First-principles data

MACE-MPA-0 (machine-learned potential) gives Fe2CoNi in R3m (remark: doubtful: the cell is unstable against strain in DFT) a GH of 38.60 GPa, an isotropic Young's modulus in the Voigt–Reuss–Hill (VRH) scheme of 106.8 GPa, an elastic modulus C11 of 256.5 GPa, an elastic modulus C12 of 109.1 GPa, an elastic modulus C13 of 82.87 GPa and an elastic modulus C33 of 307.4 GPa.
PBEsol+DMFT predicts that Co3Al2B2 in Cmmm has a max. long-lived d moment (PM state) of 0.191 Bohr magnetons, a largest equal-time local magnetic moment of any d shell of 1.380 Bohr magnetons and a quasiparticle mass enhancement of 1.346.
r2SCAN+rVV10 predicts that Zr4NiPtGe2Si2 in Cm has a density of states N(E) averaged over approximately EF ± 0.4 eV of 0.459 states/eV per atom and a mixing energy relative to Zr2NiGeSi and Zr2PtGeSi in the C2/m structure of 5.732 meV/atom.
PBEsol gives Au substituting for Pt in La8RuIrPt2 in P2/m (1 in 8) an a-axis lattice constant of 6.705 Å, a b lattice parameter of 8.492 Å, a lattice parameter c of 6.811 Å, an avg. dopant–NN distance (6 neighbors) of 3.017 Å and a relative change in mean atomic volume of 0.144 %.
PBEsol+SOC gives Hf2VPt in P4/mmm a calculated E_gap of 0.00 eV.
OFR2 gives a neutral iridium interstitial in Sr2IrGe in Amm2 (calculated in a cell of 32 atoms) a density of states N(E) averaged over approximately EF ± 0.4 eV of 0.590 states/eV per atom.
HSE06 gives neutral antisite sulfur on the bromine sublattice in a sheet of ZrSHBr (calculated in a cell of 48 atoms) (remark: doubtful: the k-mesh, or the interpolation on it, may be too coarse) a work function Φ of 7.29 eV.
PBEsol+D3(BJ) gives neutral antisite silicon on the tellurium sublattice in Na2SiTeO6 in R3 (relative to the pure elements, supercell of 40 atoms) (remark: doubtful: it includes the strain energy of another functional's geometry) an E_form of -0.75 eV.
OFR2 predicts that neutral antisite germanium on the silicon sublattice (site 2 of 2) in Ti5Pt5Ge2Si3 in Imm2 (relative to the pure elements, supercell of 30 atoms) (remark: doubtful: it includes the strain energy of another functional's geometry) has an E_form of 0.20 eV.
SOGGA predicts that a neutral silver vacancy (8-fold site) in Sr7Pd2Ag2 in Imm2 (calculated in a cell of 33 atoms) has a density of states N(E) averaged over approximately EF ± 0.4 eV of 0.623 states/eV per atom.
PET-MAD-S 1.6 (machine-learned potential) predicts that Si substituting for B in In2Ga2BAs5 in I-4m2 (1 in 5) has a substitution energy E_sub of -1.44 eV.
r2SCAN+rVV10 predicts that a free-standing 2D crystal of CdBr2 in R-3m (thickness of 3 layers) has a VBM depth below vacuum of 7.56 eV.
SG4 gives NbNiAs(001) surface in Pnma (10.8 Å thick film) a calculated E_gap of 0.00 eV.
HSE06 gives an indium atom occupying a silver lattice site in AgNCO in R-3 (1 of 6 replaced) a calculated largest energy gap near the Fermi level of 3.745 eV and a calculated energy gap between occupied and unoccupied states of 3.745 eV.
PET-OMat-S (machine-learned potential) gives a gallium atom occupying a zinc lattice site (site 2 of 2) in CdHgZnTe3 in P3m1 (1 of 8 replaced) a substitution energy E_sub of 0.52 eV.
HSE06 predicts that Y8C4Bi(110) surface in C2/m (10.4 Å thick film) has a work function Φ of 2.67 eV.